Simulation summary

crystal; space group; method; shear elastic modulus [GPa]; tensile modulus [GPa]
Nb2C; Pnnm, no. 58; r2SCAN; 123; 315
ScCr6Te8; P-3m1, no. 164; r2SCAN+rVV10; 29; 76
ordered Sr0.5Ca0.5TiO3; Pmc2_1, no. 26; r2SCAN; 92; 230
Mg3V2O8; Cmce, no. 64; PBEsol; 65; 163